First-principles data

formula, functional, remark, result
FeNi (100) grown on RbCaF3 (110), r²SCAN+rVV10, this method failed a lab check: work of separation, work of separation 0.943 J m-2
Cr (100) grown on NbRu (101), r²SCAN+rVV10, -, work of separation 3.58 J m-2; minimum atom–atom distance between film and substrate 2.48 Å; CPD -0.601 eV
"RbLaS2 (0001) grown on CuPN2 (100), coincidence cell 3", r²SCAN+rVV10, -, work of separation 0.505 J m-2; minimum atom–atom distance between film and substrate 2.96 Å; interface dipole (ID) -2.81 eV
ZrCl2 (0001) grown on Ho2O2Se (0001), r²SCAN+rVV10, -, work of separation 0.306 J m-2; minimum atom–atom distance between film and substrate 3.20 Å; interface dipole (ID) -0.210 eV
"Fm-3m Co(111) on Fm-3m TiC(100), fit 2", r²SCAN+rVV10, -, work of separation 3.42 J m-2; minimum atom–atom distance between film and substrate 2.10 Å; CPD 0.619 eV
CaO (100) grown on Al4C3 (0001), r²SCAN+rVV10, -, work of separation 0.760 J m-2; minimum atom–atom distance between film and substrate 1.96 Å; interface dipole (ID) -1.37 eV
Fm-3m ScAs(100) on Fm-3m CoSi2(111), r²SCAN+rVV10, -, work of separation 1.44 J m-2; minimum atom–atom distance between film and substrate 2.41 Å; CPD -0.893 eV
Au (100) grown on PrN (100), r²SCAN+rVV10, this method failed a lab check: work of separation, work of separation 1.74 J m-2
P63/mmc V2AlC(0001) on P-6m2 TaN(11-20), r²SCAN+rVV10, -, work of separation 4.88 J m-2; minimum atom–atom distance between film and substrate 2.09 Å; CPD 0.170 eV
"Fm-3m CaF2(111) on F-43m ZnS(111)B, fit 3", r²SCAN+rVV10, -, work of separation 0.615 J m-2; minimum atom–atom distance between film and substrate 1.92 Å; interface dipole (ID) -0.114 eV
"Fm-3m Ag(110) on Pnma LaRhO3(100), fit 2", r²SCAN+rVV10, this method failed a lab check: work of separation, work of separation 1.39 J m-2
P6/mmm ZrB2(10-11) on Fm-3m Au(100), r²SCAN+rVV10, -, work of separation 3.03 J m-2; minimum atom–atom distance between film and substrate 2.15 Å; CPD -0.974 eV
"Zr2Si (211) grown on Y2BiO2 (103), coincidence cell 2", r²SCAN+rVV10, -, work of separation 2.01 J m-2; minimum atom–atom distance between film and substrate 2.11 Å; CPD 0.478 eV
tetragonal ZrO2 (101) grown on Sb2Te3 (0001), r²SCAN+rVV10, -, work of separation 0.381 J m-2; minimum atom–atom distance between film and substrate 2.97 Å; interface dipole (ID) 0.250 eV
YIr2 (110) grown on α-W (110), r²SCAN+rVV10, -, work of separation 5.11 J m-2; minimum atom–atom distance between film and substrate 2.41 Å; CPD -0.493 eV
"Fm-3m Al(111) on I4/mmm MoSi2(101), fit 3", r²SCAN+rVV10, -, work of separation 2.36 J m-2; minimum atom–atom distance between film and substrate 2.43 Å; CPD -1.08 eV
P63/mmc Mg(10-10) on Cmcm Fe3Al2Si4(001), r²SCAN+rVV10, -, work of separation 2.20 J m-2; minimum atom–atom distance between film and substrate 2.52 Å; CPD -0.369 eV
TaN (10-10) (P-6m2) grown on VB (010), r²SCAN+rVV10, -, work of separation 5.42 J m-2; minimum atom–atom distance between film and substrate 1.89 Å; CPD 1.45 eV
"Fm-3m Cu(100) on P-3m1 CaCd2Sb2(0001), fit 3", r²SCAN+rVV10, this method failed a lab check: work of separation, work of separation 1.54 J m-2
InN (0001)A grown on hexagonal MoTe2 (0001), r²SCAN+rVV10, -, work of separation 0.866 J m-2; minimum atom–atom distance between film and substrate 1.99 Å
CdZnTe2 (100) [zincblende (110)] grown on La2Zr2O7 (110), r²SCAN+rVV10, -, work of separation 0.441 J m-2; minimum atom–atom distance between film and substrate 1.93 Å; interface dipole (ID) 1.19 eV
GaS (0001) grown on MgO (100), r²SCAN+rVV10, -, work of separation 0.361 J m-2; minimum atom–atom distance between film and substrate 3.01 Å; interface dipole (ID) -0.146 eV
PbI2 (0001) [4H polytype] grown on CdTe (111)B, r²SCAN+rVV10, -, work of separation 0.267 J m-2; minimum atom–atom distance between film and substrate 3.41 Å; interface dipole (ID) -0.461 eV
ilmenite-type CaSnO3 (10-14) grown on GaAs (110), r²SCAN+rVV10, -, work of separation 1.29 J m-2; minimum atom–atom distance between film and substrate 1.90 Å; interface dipole (ID) -0.547 eV